DFT results

IrY₂LaI₃ [P2₁/m] / r2SCAN+rVV10 / formation energy from the elements: -1.3 eV per atom
MgNa₂Si₅O₁₂ pyroxene / r2SCAN / formation energy from the elements: -2.9 eV per atom
Ba(SH)₂ (barium hydrosulfide) [P-1] / r2SCAN+rVV10 / formation energy from the elements: -1.1 eV per atom
MgLi₂I₄ [I-42m] / r2SCAN+rVV10 / formation energy from the elements: -1.3 eV per atom
InSc [P4/mmm] / r2SCAN / formation energy from the elements: -0.6 eV per atom
NaRbO [P-62m] / r2SCAN+rVV10 / formation energy from the elements: -1.2 eV per atom
ordered Hf₀.₅Zr₀.₅Tc₂ [F-43m] / PBEsol / formation energy from the elements: -0.3 eV per atom
BePd₂YSi [I4mm] / r2SCAN / formation energy from the elements: -0.8 eV per atom
NiAs-type vanadium phosphide / r2SCAN / formation energy from the elements: -0.9 eV per atom; vs observed: formation enthalpy = -255.2 kJ/mol (298 K, relative to red phosphorus)
LiBa2Mg2Sb3 [P63/mmc] / r2SCAN+rVV10 / formation energy from the elements: -1.0 eV per atom
PrLi₃Sb₂ [P-3m1] / r2SCAN / formation energy from the elements: -1.0 eV per atom
O1-NiO2 [P-3m1] / r2SCAN+U / formation energy from the elements: -0.7 eV per atom